Calculated properties

tetragonal YLuNi2Sb2 (P-4m2, #115) by HSE06 hybrid DFT (remark: doubtful: it includes the strain energy of another functional's geometry) => formation energy referenced to the F-43m phases of YNiSb and LuNiSb 1.889 meV/atom